DFT results

Formula, Space group, Theory, Total energy with respect to the diamond structure [meV atom⁻¹]
hcp Sn, P63/mmc, GFN1-xTB (tight binding), -1190